DFT results

Formula	Case	Functional	Remark	Fermi level above the amorphous Si3N4 VBM at which charge states 0 and -1 have equal formation energy [eV]	(0/-1) charge transition level below the CBM of amorphous Si3N4 [eV]	Fermi level above the amorphous SiO2 VBM at which charge states 0 and -1 have equal formation energy [eV]	(0/-1) charge transition level below the CBM of amorphous SiO2 [eV]	Fermi level above the amorphous Si3N4 VBM at which charge states -1 and -3 have equal formation energy [eV]	(-1/-3) charge transition level below the CBM of amorphous Si3N4 [eV]
an N vacancy near the interface of SiO2 on Si3N4	6.2 Å into the amorphous Si3N4 from interface 2, at a site bonded to 3 Si	hybrid DFT (HSE06)	one site in one model; this method missed its lab check	2.74	1.71	5.08	2.40	3.25	1.19